With HSEsol, we obtain for Rb2ZnSb2Te5 (P21/m) a volume of 35.2 A^3/atom. With r2SCAN meta-GGA, we obtain for Cr5AlC4 (P63/mmc) a volume of 10.0 A^3/atom.